Simulation summary

## monoclinic hafnium oxide [P21/c], W–La complex (W(Hf)–La(Hf)), charge +2, spin 1/2, about C1 symmetry, nucleus: O with 1 O at 2.09 Å and 4 Hf at 2.19 to 2.56 Å, with the most spin
HSE results
spin-up minus spin-down p occupation in the atom's PAW sphere: 0.432 electrons

## sapphire (alumina), Be-on-Al substitution (Be(Al)), charge 0, spin 1/2, about C1 symmetry, nucleus: O with 3 Al at 1.87 to 2.00 Å, with the most spin
HSE results
spin-up minus spin-down p occupation in the atom's PAW sphere: 0.633 electrons